Simulation summary

At the DFT-PBEsol level, Cd₂Zn₄S₃Se₃ (P3m1) shows a C13 of 41.99 GPa, a C33 of 123.3 GPa, a C44 of 20.36 GPa, a Poisson's ratio (Hill) of 0.331, an isotropic aggregate V_P of 4.364 km s⁻¹ and a polycrystalline shear wave velocity of 2.195 km s⁻¹. At the DFT-PBEsol level, KCaBiI₆ (P312) shows a C13 of 6.98 GPa, a C33 of 9.99 GPa, a C44 of 3.80 GPa, a Poisson's ratio (Hill) of 0.343, an isotropic aggregate V_P of 1.868 km s⁻¹ and a polycrystalline shear wave velocity of 0.914 km s⁻¹. At the rVV10 level, Mg₂PbSiP₄ (I4̄) shows a C13 of 47.47 GPa, a C33 of 76.12 GPa, a C44 of 38.55 GPa, a Poisson's ratio (Hill) of 0.296, an isotropic aggregate V_P of 5.215 km s⁻¹ and a polycrystalline shear wave velocity of 2.808 km s⁻¹. According to DFT-PBEsol, Mg3BeS2Se2 (R3m) has a C13 of 39.32 GPa, a C33 of 115.8 GPa, a C44 of 11.29 GPa, a Poisson's ratio (Hill) of 0.374, an isotropic aggregate V_P of 5.198 km s⁻¹ and a polycrystalline shear wave velocity of 2.331 km s⁻¹. According to DFT-PBEsol, MgZn₅Se₄Te₂ (P31m) has a C13 of 33.84 GPa, a C33 of 104.2 GPa, a C44 of 19.28 GPa, a Poisson's ratio (Hill) of 0.318, an isotropic aggregate V_P of 4.116 km s⁻¹ and a polycrystalline shear wave velocity of 2.128 km s⁻¹. At the DFT-PBEsol level, PbLa₂SnO₆ (R3) shows a C13 of 75.43 GPa, a C33 of 79.93 GPa, a C44 of 39.40 GPa, a Poisson's ratio (Hill) of 0.340, an isotropic aggregate V_P of 4.432 km s⁻¹ and a polycrystalline shear wave velocity of 2.181 km s⁻¹. According to DFT-PBEsol, Sr₂H₂BrI (P4mm) has a C13 of 21.67 GPa, a C33 of 27.60 GPa, a C44 of 21.21 GPa, a Poisson's ratio (Hill) of 0.238, an isotropic aggregate V_P of 3.414 km s⁻¹ and a polycrystalline shear wave velocity of 2.003 km s⁻¹. According to HISS, WNi₂ (P6/mmm) has a C13 of 147.4 GPa, a C33 of 641.7 GPa, a C44 of 60.81 GPa, a Poisson's ratio (Hill) of 0.347, an isotropic aggregate V_P of 5.536 km s⁻¹ and a polycrystalline shear wave velocity of 2.682 km s⁻¹.